Simulation summary

Task: estimate the r2SCAN result for Ti4NbIr3 [Pmmm, no. 47].
Answer: orbital-resolved DOS at EF for Ti 3d (eV⁻¹ per Ti atom) 0.51, orbital-resolved DOS at EF for Nb 4d (eV⁻¹ per Nb atom) 0.63 and orbital-resolved DOS at EF for Ir 5d (eV⁻¹ per Ir atom) 0.47

Q: What does r2SCAN give for Sc4ZrRh [P4/mmm, no. 123]?
A: The orbital-resolved DOS at EF for Sc 3d (eV⁻¹ per Sc atom) is 0.84, the orbital-resolved DOS at EF for Zr 4d (eV⁻¹ per Zr atom) is 1.15 and the orbital-resolved DOS at EF for Rh 4d (eV⁻¹ per Rh atom) is 0.42.